We ran a fit to the RPA's screening (on r²SCAN's bands) on Sr-åkermanite (Sr2MgSi2O7) (P-421m) and found that its inverse range of the screening is 1.40 Å⁻¹.